Compound  Symmetry  Method  Electrons per atom (filled shells, V 3d)  Band centre from the valence band top (filled shells, V 3d) [eV]  Electrons per atom (filled shells, P 3p)  Band centre from the valence band top (filled shells, P 3p) [eV]  Electrons per atom (filled shells, O 2p)  Band centre from the valence band top (filled shells, O 2p) [eV]
V3(PO4)4  C2/c  r2SCAN+U+rVV10  2.9  -3.99  1.1  -6.20  4.9  -4.24